At the RPBE on r2SCAN geometries level, substitutional Si on the Zr site in amorphous Ni$_{50}$Zr$_{50}$ (unweighted average over sites) (remark: the same calculation in r2SCAN missed its lab check; a learned potential made the glass; some hops differ from the host atom's; only 1 site gave a value; sites were chosen for an easy hop of the host's atom) shows an activation energy of the vacancy hop relative to Zr's own (barrier difference less binding) of 0.24 eV.

According to PBEsol on r2SCAN geometries, Sn on Zr's site in amorphous Zr41Si11N48 (mean over sites) (remark: not checked against measurements; a learned potential made the glass; some hops differ from the host atom's; some hops end in hardly any well; sites were chosen for an easy hop of the host's atom) has an activation energy of the vacancy hop relative to Zr's own (barrier difference less binding) of -1.52 eV.

According to r2SCAN, substitutional Zn on the Zr site in amorphous ZrB$_{2}$ (unweighted average over sites) (remark: not checked against measurements; a learned potential made the glass; some hops differ from the host atom's; only 1 site gave a value; sites were chosen for an easy hop of the host's atom) has an activation energy of the vacancy hop relative to Zr's own (barrier difference less binding) of -0.30 eV.